Computed values

Tl₃SbS₃ (R3m); r2SCAN+rVV10; volumetric mass density 7.06 g cm⁻³; crystal binding energy relative to isolated atoms 3.10 eV per atom
cubic potassium tantalate; r2SCAN; volumetric mass density 7.01 g cm⁻³; E_compound − E_competing phases -92 meV/atom; crystal binding energy relative to isolated atoms 6.39 eV per atom; vs measured: density = 7.015 g/cm³ (cubic, single crystal)